Co2Ni3Cu in P4/mmm | HSE06 | N(E) within ~0.4 eV of EF: 0.479 states/eV per atom | spin polarization P close to the Fermi level: -56.52 % | largest on-site spin moment: 2.171 μ_B
VWO2 in R-3m | PBEsol+SOC | N(E) within ~0.2 eV of EF: 0.605 states/eV per atom
Ir3Sn2Pb in R32 | r2SCAN | calculated VBM–CBM gap: 0.00 eV
barium yttrium oxide in Fd-3m, +2.25% biaxial strain in the (110) plane, other dimensions held | HSE06 | calculated direct band gap: 5.090 eV
CaRuO4F in C2/m | AM05 | magnetization M: 0.15 μB/atom
ThNF in R-3m, +2.25% biaxial strain in the (0001) plane | PBEsol (remark: without LO-TO splitting) | ω_max(Γ): 569 cm^-1
CuAu2AsS4 in I-42m, on the lattice of CuAu2AsSe4 | PBEsol | N(E) within ~0.2 eV of EF: 0.688 states/eV per atom
NaLa2TaS6 in P21/c | AM05 | calculated VBM–CBM gap: 1.18 eV
ScInCl4Br2 in C2 | rVV10 | Voigt–Reuss–Hill shear modulus: 8.54 GPa | modulus of elasticity (Hill average): 22.10 GPa | frequency of the highest optical mode at Γ in the computed cell: 299.1 cm^-1 | excess enthalpy over a mechanical mixture of C2/m ScCl2Br and C2/m InCl2Br: 10.35 meV/atom | ν_VRH: 0.295
Zr3C in Immm | SevenNet-0 (machine-learned potential) | formation energy from the elements: -0.47 eV atom⁻¹
BaMgBiH in P4/nmm | HSE06 | calculated direct band gap: 1.573 eV | direction-averaged hole mass mh (harmonic mean): 0.274 mₑ | Voigt–Reuss–Hill shear modulus: 21.62 GPa | modulus of elasticity (Hill average): 52.51 GPa | C11: 77.71 GPa | C12: 13.28 GPa
CrTiCoSi in F-43m | r2SCAN (remark: doubtful: the run may have ended in a false, metastable or unconverged electronic or spin state) | V/N: 13.0 Å³ per atom
TaAu3 in P4/mmm | LDA | V/N: 16.5 Å³ per atom
MgCuAl in Imma, at 10 GPa | PBEsol | frequency of the lowest Γ-point optical mode (negative values denote imaginary frequencies): 109.7 cm^-1
Ga2GeS in R-3m | LDA | N(E) within ~0.2 eV of EF: 0.385 states/eV per atom | mean carrier speed at the Fermi energy: 9.505 10⁵ m/s
NbVAl in Imma | PBEsol | ρ(300 K): 62.1 μΩ-cm
ZrNbAs in P4/nmm | PBEsol | V/N: 17.9 Å³ per atom
CoAgSn4 in P4/mmm | r2SCAN | ρ: 7.924 g/cm³ | ⟨dNN⟩: 2.734 Å | length of lattice vector a: 4.473 Å | c-axis lattice parameter: 6.721 Å | average nearest-neighbor distance at the 8-coordinate Ag site: 2.901 Å
TiAlO3 in R-3 | GAM | N(E) within ~0.2 eV of EF: 0.428 states/eV per atom | spin polarization P close to the Fermi level: 100 % | largest on-site spin moment: 0.888 μ_B
NbAsS in Immm | SevenNet-0 (machine-learned potential) | V/N: 17.7 Å³ per atom
SnSi6C7 in I-4m2 | PBEsol (remark: doubtful) | direction-averaged hole mass mh (harmonic mean): 0.622 mₑ
IrPdCuGa in F-43m | rev-vdW-DF2 | V/N: 13.8 Å³ per atom
Si4GeSn3 in P2 | PBEsol | V/N: 25.3 Å³ per atom
MgSc2Al in Fm-3m | OFR2 | V/N: 20.4 Å³ per atom
ordered Hg0.25Cd0.75Te in Pmm2 | HSE12 | calculated VBM–CBM gap: 1.34 eV; vs experiment: Hg0.25Cd0.75Te (alloy, F-43m): optical gap 1.15 eV (film, electrodeposited as x = 0.72, annealed at 300 C with Hg loss, optical absorption)
ordered CdSe0.8Te0.2 in R3m | TASK | direction-averaged hole mass mh (harmonic mean): 0.383 mₑ
Ag2HgSnSTe3 in Cm | CAM-B3LYP+SOC | V/N: 31.9 Å³ per atom
Co2NiAl3 in C2/m, -3% biaxial strain in the (001) plane | PET-OMat-S (machine-learned potential) (remark: without LO-TO splitting) | ω_max(Γ): 423 cm^-1
SrAgAsO4 in Cmcm | r²SCAN+D3(BJ) | electron band mass: 0.37 mₑ
CdGdPtGe2 in I-4m2 | HSE06 | N(E) within ~0.2 eV of EF: 0.177 states/eV per atom | spin polarization P close to the Fermi level: -6.70 % | largest on-site spin moment: 7.138 μ_B
hafnium trisulfide in P21/m, +1.8% shear strain between [100] and [010] | LDA | elastic strain energy: 0.695 meV/atom | shear stress τ: 0.636 GPa
ordered Na0.25K0.75Br in Cmmm | HSE06+BSE | ground-state direct-exciton binding energy: 0.932 eV | excitation energy of the lowest-lying bright excitonic state: 4.529 eV | refractive index n at 589 nm with electron-hole interaction: 1.788